Calculated properties

[r²SCAN] GaN, In replacing Ga adjacent to Mg replacing Ga, charge -1, Cs symmetry, local vibrational mode: the 2nd highest of 3, in a phonon gap: fractional contribution of the defect's magnesium atom to the kinetic energy of the mode = 0.43, squared amplitude of the normalised mass-weighted eigenvector on a nearby Ga atom (highest value among 5 such atoms) = 0.08, mode kinetic energy fraction on the 2nd-largest contributor of 5 nearby Ga atoms = 0.07, mode kinetic energy fraction on the 3rd-largest contributor of 5 nearby Ga atoms = 0.07, fractional contribution of a nearby gallium atom to the kinetic energy of the mode (4th highest of 5 such contributions) = 0.06, fraction of the mode's kinetic energy on one N atom 2.04 Å from the defect Mg atom = 0.04